## Be-doped Ge (Fd-3m, 3.12 at.% substitutional Be, 1.4×10²¹ cm⁻³), periodic array of neutral dopants, at the undoped r2SCAN lattice, conduction band edge taken at L
r2SCAN results
remark: the same calculation in HSE06 missed its lab check
spin-orbit-induced change in the Drude effective mass of the dopant-free host with the same number of holes in rigid bands: 7 %